{"compound": "triclinic Mg4Si3GeN8", "space_group": "P1", "system": "+1.2% uniaxial strain along [010]", "method": "r²SCAN", "distance from Si to its farthest first-shell neighbor [Å]": 1.774, "average Poisson strain [%]": -0.310}
{"compound": "SnSi3", "space_group": "Imm2", "system": "+0.8% uniaxial strain along [001]", "method": "HSE", "distance from Si to its farthest first-shell neighbor [Å]": 2.569, "average Poisson strain [%]": -0.156}